Simulation summary

a collision-limit estimate on r²SCAN-D4//PBE0-D3(BJ) gives the gas-phase reaction SiHMe3 → SiHMe2 + Me (remark: not checked against measurements) an upper bound on log10(k∞/s⁻¹) at 200 °C of -19.9, an upper bound on log10(k∞/s⁻¹) at 300 °C of -13.2 and an upper bound on log10(k∞/s⁻¹) at 400 °C of -8.4.
a collision-limit estimate on PBE0-D3(BJ) predicts that the gas-phase reaction Mo(NtBu)2(StBu)2 → Mo(NtBu)2(StBu) + StBu (remark: not checked against measurements) has an upper bound on log10(k∞/s⁻¹) at 200 °C of -16.0, an upper bound on log10(k∞/s⁻¹) at 300 °C of -9.5 and an upper bound on log10(k∞/s⁻¹) at 400 °C of -5.0.
a collision-limit estimate on PBE0-D3(BJ) predicts that the gas-phase reaction TiBr(NMe2)3 → Ti(NMe2)3 + Br (remark: not checked against measurements) has an upper bound on log10(k∞/s⁻¹) at 200 °C of -28.0, an upper bound on log10(k∞/s⁻¹) at 300 °C of -20.1 and an upper bound on log10(k∞/s⁻¹) at 400 °C of -14.6.
a collision-limit estimate on PBE0-D3(BJ) gives the gas-phase reaction V(OtBu)4 → V(OtBu)3 + OtBu (remark: not checked against measurements) an upper bound on log10(k∞/s⁻¹) at 200 °C of -15.2, an upper bound on log10(k∞/s⁻¹) at 300 °C of -8.7 and an upper bound on log10(k∞/s⁻¹) at 400 °C of -4.1.
a collision-limit estimate on ωB97M(2)//PBE0-D3(BJ) predicts that the gas-phase reaction InMe2F → InMe2 + F (remark: not checked against measurements) has an upper bound on log10(k∞/s⁻¹) at 200 °C of -39.0, an upper bound on log10(k∞/s⁻¹) at 300 °C of -29.3 and an upper bound on log10(k∞/s⁻¹) at 400 °C of -22.4.
a collision-limit estimate on PBE0-D3(BJ) predicts that the gas-phase reaction GaCl3(C2H4) → GaCl3 + C2H4 (remark: not checked against measurements) has an upper bound on log10(k∞/s⁻¹) at 200 °C of 11.7 and an upper bound on log10(k∞/s⁻¹) at 300 °C of 12.6.
a collision-limit estimate on PBE0-D3(BJ) predicts that the gas-phase reaction HfCl3(OAc) → HfCl3 + OAc (remark: not checked against measurements) has an upper bound on log10(k∞/s⁻¹) at 200 °C of -38.3, an upper bound on log10(k∞/s⁻¹) at 300 °C of -28.2 and an upper bound on log10(k∞/s⁻¹) at 400 °C of -21.2.
a collision-limit estimate on PBE0-D3(BJ) predicts that the gas-phase reaction [Sn(OEt)2]2 → 2 Sn(OEt)2 (remark: not checked against measurements) has an upper bound on log10(k∞/s⁻¹) at 200 °C of 1.9, an upper bound on log10(k∞/s⁻¹) at 300 °C of 5.0 and an upper bound on log10(k∞/s⁻¹) at 400 °C of 7.2.